Computed values

Calculations on Y3Ir2PdIn3 (space group P-62m) with r2SCAN meta-GGA yield a g(EF) of 0.59 per eV per atom.
Calculations on MnPd3Sn (space group C2/c) with r2SCAN meta-GGA yield a dNN(Mn–Pd) of 2.66 Å and a dNN(Pd–Sn) of 2.68 Å.
With r2SCAN meta-GGA, we obtain for La2CuSbS5 (space group Ima2) an electron DOS effective mass of 2.0 m0, a Nc at 300 K of 6.9e+19 per cm³, an E_CB2 − E_CB1 of 0.40 eV, an effective mass (holes) of 2.2 m0, a hole density-of-states effective mass of 3.2 m0 and a 300 K effective density of valence-band states NV of 1.5e+20 per cm³.
With r2SCAN meta-GGA, we obtain for Sc2Ir3PtSi4 (space group P-4m2) a computed band gap with SOC of 0.00 eV.
With r2SCAN meta-GGA, we obtain for Y2NiRhB2N2 (space group P-4m2) an Y 4d orbital occupancy per atom of 1.6, an occupied Y 4d band centre relative to EF of -4.09 eV, a Ni 3d orbital occupancy per atom of 8.8, an occupied Ni 3d band centre relative to EF of -2.53 eV, a Rh 4d orbital occupancy per atom of 8.2 and an occupied Rh 4d band centre relative to EF of -3.80 eV.
Calculations on V3Ru2Ga2 (space group R-3m) with r2SCAN meta-GGA yield an elastic constant C11 of 351 GPa, an elastic constant C12 of 128 GPa, an elastic constant C13 of 104 GPa, an elastic constant C33 of 377 GPa, an elastic constant C44 of 90.2 GPa and an elastic constant C14 of 27.2 GPa.
With r2SCAN meta-GGA, we obtain for AgAl7 (space group R-3m) an average Bader volume of Ag of 18.8 Å^3 and an average Bader volume of Al of 15.7 Å^3.
With r²SCAN+rVV10, we obtain for La8PSe4S3 (space group R-3m) a color coordinate L* of 46, a color coordinate a* of 25, a yellowness (b*) of -4 and a C*ab of 26.
Experimentally, CaB6O10 (P21/c) has a density of 2.546 g/cm³ (single crystal, X-ray density, X-ray diffraction). With r2SCAN meta-GGA, we obtain for CaB6O10 (space group P21/c) an energy above the hull (EAH) of 0.0 meV/atom, a cohesion energy of 6.71 eV atom⁻¹ and a volumetric mass density of 2.54 g/cm^3.
With r2SCAN meta-GGA, we obtain for Ca2AuIn8 (space group P4/mmm) a color coordinate L* of 90, a color coordinate a* of 1, a yellowness (b*) of 1 and a C*ab of 2.
Calculations on BaYCuTe3 (space group P21/m) with r²SCAN+rVV10 shifted to the HSE06 gap yield a computed energy difference ΔE (absorption onset minus band gap) of 0.93 eV, a direct absorption edge (α = 10 μm⁻¹) of 2.70 eV, an α at 589 nm (direct transitions only) of 1.2 per μm and a theoretical maximum power conversion efficiency of a 0.5 μm thick solar cell from direct absorption of 13.6 %.
Calculations on Rb6AuI3Cl2 (space group C2/m) with r²SCAN+rVV10 yield a dNN(Rb–Cl) of 3.32 Å, a dNN(Rb–Au) of 3.42 Å and a dNN(Rb–I) of 3.56 Å.
With r²SCAN+rVV10, we obtain for PbPuCl6 (space group R-3) an atomic volume of 29.5 A^3/atom.
Calculations on Pb2UO5 (space group C2/c) with r2SCAN meta-GGA yield a U 5f orbital occupancy per atom of 2.4, an occupied U 5f band center relative to the valence band maximum of -2.02 eV, an O 2p orbital occupancy per atom of 4.7 and an occupied O 2p band center relative to the valence band maximum of -2.33 eV.
Calculations on HfNbCu (space group P4/nmm) with r2SCAN meta-GGA yield an ε2^inter(3 eV) of 20 and an ε2^inter(5 eV) of 12.
Calculations on Ba3Ag2Sn9 (space group Immm) with r2SCAN meta-GGA yield an electronic density of states N(EF) with SO coupling of 0.24 per eV per atom.